DFT results

1. amorphous InGaZnO4 of low density (5.53 g/cm³), O atom (bonded to 2 In and 1 Zn; 3.41 Å from the defect) at an O vacancy holding one H (charge -1; as H on metal; the missing O was bonded to 3 In and 1 Ga; nearest metals Ga at 1.9 Å, In at 2.6 Å, In at 2.7 Å, In at 3.1 Å and Ga at 3.2 Å): r2SCAN (remark: such values missed their lab check; a learned potential made the glass; metals trap two of the electrons, and in HSE06 such forms are almost never as stable as charge +1; includes a lasting rearrangement of the glass) oxygen-17 quadrupolar coupling C_Q 4.76 MHz, asymmetry ηQ of the quadrupole coupling tensor 0.55